First-principles data

compound, symmetry, system, theory, remark, result
gaseous TeCl(NEt2), -, name: chloro(diethylamido)tellurium, B2GP-PLYP-D3(BJ)//ωB97X-D3(BJ), not checked against measurements; the ion is at best metastable, AIE 7.60 eV
B-Nb2O5, "C2/c, monoclinic", substitutional La impurity at the Nb site (La_{Nb}), r2SCAN with HSE06 band edges, a further charge may be stable, maximum stable charge state 2 e; lowest stable charge state -2 e
surface reaction HCOOH_ads → COOH_ads + H_ads on Rh(211) with 2.8 × 10¹⁴ cm⁻² of preadsorbed CH2CHCH2, -, 1.07 nm² cell, rev-vdW-DF2, "this method missed its lab check on clean surfaces' barriers; the layer rearranges into a higher form than its reference, and a lower one may exist", "activation energy from the adsorbed reactant 0.28 eV; reverse activation barrier from the separately adsorbed products 0.93 eV; ΔE_a,app (covered − clean), with gas-phase reference states 0.54 eV"
ligand-exchange reaction WCl6 + Al(N(CH3)2)3 → W(N(CH3)2)Cl5 + Al(N(CH3)2)2Cl in the gas phase, -, -, PW6B95-D3(BJ)//ωB97X-D3(BJ), not checked against measurements, enthalpy change from reactants to products at 298 K -117.7 kJ mol⁻¹
protonolysis reaction Hf(OH)2Cl2(g) + H2O(g) → Hf(OH)3Cl(g) + HCl(g), -, -, CCSD(T)//ωB97X-D3(BJ), "the same calculation in ωB97M-V missed its lab check on activation energies; the saddle lies below the separated products; its basis overbinds saddles with such heavy atoms, so the barrier is probably too low", activation enthalpy at 298 K relative to the separated reactants on the singlet surface 18.7 kJ mol⁻¹
hydroxylated monoclinic ZrO2(-111) surface (4.5 bridging OH/nm²), -, "surface O atom (bonded to 2 Zr, and to Zr of the adsorbate; 0.3 Å below the adsorbate-free surface's top heavy atom) beside the adsorbed product of the step O-H* + O-Zr(C5H5)(NMe2)2* → (O)2Zr(C5H5)(NMe2)* + HNMe2 (earlier: ZrCp(NMe2)3 binds at O-H and loses NMe2 as HNMe2), coverage 0.75 per nm²", r2SCAN ΔSCF on r2SCAN+rVV10 geometries, "its lab check passed, but had no case like this; the product may have lower forms", "O 1s core ionization energy (relative to the vacuum level of the surface with no adsorbate, calibrated using one experimental peak) 534.51 eV; O 1s core-level shift with respect to the substrate line -0.15 eV; ΔBE_initial(O 1s) vs. substrate peak -0.13 eV; core-hole screening contribution to the O 1s BE shift relative to the substrate signal -0.02 eV"
an extra Co atom in organosilicate glass (SiCOH) with one methyl group to three Si, -, "charge +1, mean over cells", HSE06 on r2SCAN geometries, not checked against measurements; the glass is a bond-switching model, energy barrier to migrate 10 Å from the most stable site 0.64 eV
Ir(111) slab with a p(2×2) array of O adatoms in threefold fcc positions (¼ monolayer), -, "Br atom (in Br3Ti; bonded to Ti, and to Ir of the surface; one of 2 alike) of reacted TiBr4 (split into Br3Ti (on Ir and O) and Br (on Ir)), coverage 0.98 per nm²", r2SCAN ΔSCF on r2SCAN+rVV10 geometries, not checked against measurements; other products may be lower, "ΔBE(Br 3d5/2) vs. Br bonded to Ti in TiBr4(g) (adsorbate-free surface work function Φ added) -2.20 eV; Br 3d5/2 BE shift, initial-state part (adsorbate-free surface WF added, reference: Br bonded to Ti in gas-phase TiBr4) 0.20 eV; electronic relaxation part of the work-function-corrected bromine 3d5/2 XPS shift vs. Br attached to Ti in TiBr4 vapour (Φ of the adsorbate-free surface added) -2.40 eV"
bixbyite O3Y2, -, "substitutional Co impurity at the Y site (Co_{Y}), charge -2, spin 1, on the Y site with 6 O at a mean 2.28 Å, about C1 symmetry", r2SCAN on HSE06 geometries, -, total spin population on the Co atoms 2.04 electrons; total spin population on the O atoms 0.03 electrons; total spin population on the Y atoms -0.08 electrons
hydroxylated bixbyite In2O3 (111) surface at a bridging-OH density of 3.4 nm⁻², -, "etch step *In + *OH + HBr(g) → *In-Br + H2O(g) (HBr turning OH into H2O), 1.78 nm² cell", HSE06-D3(BJ)//r2SCAN+rVV10, not checked against measurements; a better way to the gas may need less; no saddle was found, "overall energy barrier (largest increase from any state to a subsequent one, including desorption) 0.97 eV"
AlSb, "F-43m, cubic", "Al PKA, bonded to 4 Sb, 144-atom cell at 0 K, kicked about 3° off [110], 38° from pointing at a bonded neighbour, on a line that passes 0.2 Å from the Al atom 4.4 Å ahead, one trajectory after a recoil of 11.9 eV", r2SCAN molecular dynamics, -, kinetic energy of the primary knock-on atom at 406.05 fs 0.23 eV; kinetic energy of the primary knock-on atom at 610.58 fs 0.11 eV; kinetic energy of the primary knock-on atom at 914.6 fs 0.46 eV; kinetic energy of the primary knock-on atom at 1367.49 fs 0.23 eV
a-InGaZnO (In:Ga:Zn = 1:1:2), -, "Ga atom (with a share of the trapped electrons; neighbours O at 1.90, 1.92 and 1.93 Å; nearest metal Ga at 2.54 Å; 1.48 Å from the defect) at an O vacancy (charge 0; the missing O was bonded to 2 Ga and 1 Zn; nearest metals Ga at 1.5 Å, Ga at 1.7 Å, Zn at 2.0 Å, Zn at 3.5 Å and Ga at 3.6 Å)", DFT (r2SCAN), a learned potential made the glass, number of s electrons gained within the atom's sphere on introducing the defect 0.10
perovskite BaTiO3 with 6 Ba replaced by La and 6 Ti by Al in a supercell of 8 formula units, -, "one quasi-random cell, stress-free, space group Ama2", r2SCAN+rVV10, not checked against measurements, mean bond distance around Ti 1.938 Å; shortest Ti bond length 1.931 Å; CN_eff(Ti) 6; Δr_max(Ti) from the ideal site 0.01 Å; Δr_max(O) from the ideal site 0.24 Å
MgO, Fm-3m, "Hf on Mg's site, net spin 1 μB at charge +1 and 2 μB at charge 0", DFT (r2SCAN), from an extrapolated curve; such values missed their lab check, "ΔE_rel at q = 0, initial geometry q = +1 1.16 eV; electron–phonon coupling strength (Huang–Rhys factor) in charge state 0, from the geometry of charge state +1 18"
gaseous AlBr3(PMe3), -, name: tribromo(trimethylphosphine)aluminium, binary-encounter-Bethe (BEB) theory on G0W0 levels//ωB97X-D3(BJ), not checked against measurements, total electron ionization cross section at 70 eV 28.9 Å²; total electron ionization cross section at 100 eV 27.0 Å²; total electron ionization cross section at 200 eV 20.3 Å²; total electron ionization cross section at 500 eV 11.4 Å²; total electron ionization cross section at 1000 eV 6.77 Å²
a single Pt adatom on Pt(111) with a quarter monolayer of I, -, -, r2SCAN+rVV10, "this method missed its lab check on metal adatoms; the adatom is metastable, as it's lower once it enters or rearranges the surface; the slab's magnetism may be an artefact; the added element's arrangement is assumed", adsorption energy referenced to the isolated gas-phase atom (negative if bound) -5.554 eV